Computed values

When Mg2ZrTiO6 in R3 is calculated with HSEsol, the computed energy gap is 5.28 eV. When In5P2Bi2Sb in C2 is calculated with PBEsol, the E$_{form}$ is -0.04 eV per atom.